Simulation summary

- rearranged m-HfO2(001) slab with HBr adsorbed on the bare surface at an areal density of 11.4 nm⁻², reaction HBr(g) → HBr(surface, split or whole), 1.05 nm² cell: rev-vdW-DF2//r2SCAN+rVV10 (remark: not checked against measurements; a rebuilt layer, which a real surface needn't reach) mean energy of reaction for building up this coverage from zero -1.07 eV, ΔEr averaged over the coverage interval starting at 8.5 nm⁻² and ending at this coverage -0.60 eV